Simulation summary

InGaZnO4 in a low-density amorphous state at 5.53 g/cm³, Ga atom (bonded to 4 O; 3.97 Å from the defect) at an O vacancy holding one H (charge +1; as H on metal; the missing O was bonded to 3 In and 1 Ga; nearest metals Ga at 1.9 Å, In at 2.5 Å, In at 2.5 Å, In at 2.6 Å and Ga at 3.3 Å); HSE06 on r²SCAN geometries (remark: such values missed their lab check; a learned potential made the glass); nuclear quadrupole coupling constant C_Q of ⁷¹Ga 24.5 MHz
indium gallium oxide (amorphous, 1 In per 1 Ga), Ga atom (bonded to 4 O at 1.84 to 1.89 Å), pristine, quenched model 2; LAK on r²SCAN geometries (remark: such values missed their lab check; a learned potential made the glass); nuclear quadrupole coupling constant C_Q of ⁷¹Ga 10.6 MHz
indium gallium oxide (amorphous, 1 In per 5 Ga), Ga atom (bonded to 4 O and 1 H; to 5 O without the defect; 2.09 Å from the defect) at an O vacancy holding one H (charge +1; as H on metal; the missing O was bonded to 3 Ga; nearest metals Ga at 1.8 Å, Ga at 2.2 Å, Ga at 2.3 Å, Ga at 2.8 Å and Ga at 3.4 Å); HSE06 on r²SCAN geometries (remark: such values missed their lab check; a learned potential made the glass); nuclear quadrupole coupling constant C_Q of ⁷¹Ga -23.5 MHz
amorphous In-Ga-Zn oxide (In:Ga:Zn = 1:2:1), Ga atom (bonded to 4 O; 3.03 Å from the defect) at an O vacancy holding two H (charge +2; as one H on metal and a hydroxyl; the missing O was bonded to 1 In, 2 Ga and 1 Zn; nearest metals Zn at 1.8 Å, In at 2.0 Å, Ga at 2.4 Å, Ga at 2.8 Å and Ga at 3.2 Å); r2SCAN (remark: such values missed their lab check; a learned potential made the glass; includes a lasting rearrangement of the glass); nuclear quadrupole coupling constant C_Q of ⁷¹Ga 15.3 MHz; EFG tensor asymmetry 0.72